First-principles data

InCu2Pt8 in C2/m; r2SCAN; field gradient Vzz (Cu) 1.08 ×10²¹ V/m²; field gradient's asymmetry (Cu) 0.97; quadrupole coupling size (Cu) 5.76 MHz; highest NQR line (Cu) 3.30 MHz; field gradient Vzz (In) 3.26 ×10²¹ V/m²; field gradient's asymmetry (In) 0.19
Ca3SeO10Te2 in P2_1; r2SCAN; mean electron effective mass 2.20 m_e
Sr3PtZn3 in C2/m; r2SCAN; mean Bader charge (Sr) 1.27 e; mean Bader charge (Pt) -1.61 e; mean Bader charge (Zn) -0.74 e
GaAu5Ag2 in Pbam; r2SCAN; plasma frequency 6.36 eV; rms Fermi velocity 10.1 ×10⁵ m/s; resistivity times mean free path 13.0 ×10⁻¹⁶ Ω m²; lowest plasma frequency 5.52 eV; highest plasma frequency 7.33 eV; resistivity times mean free path along best axis 10.4 ×10⁻¹⁶ Ω m²
BaAg2GeSe4 in I222; r2SCAN+rVV10; elastic constant (C44) 13.9 GPa; elastic constant (C55) 16.0 GPa; elastic constant (C66) 23.2 GPa
Rb3UPu2Se6 in C2/m; r2SCAN+rVV10; sizes of spin moments (with spin-orbit coupling, U) 2.44 μB; sizes of spin moments (with spin-orbit coupling, Pu) 4.73 μB; net spin moment (with spin-orbit coupling) 12.58 μB per formula unit
CuC4N10H10Br2 in P-1; r2SCAN+rVV10; field gradient Vzz (Cu) -8.80 ×10²¹ V/m²; field gradient's asymmetry (Cu) 0.10; quadrupole coupling size (Cu) 46.8 MHz; highest NQR line (Cu) 23.4 MHz; field gradient Vzz (Br) 25.9 ×10²¹ V/m²; field gradient's asymmetry (Br) 0.23
ZnBaCs2F6 in Fm-3m; HSE06; theoretical least direct gap 8.11 eV; theoretical band gap with spin-orbit coupling 7.43 eV